Calculated properties

Cs2Pt4Ge3Si in P-4m2
functional: r²SCAN
formation energy: -0.4 eV/atom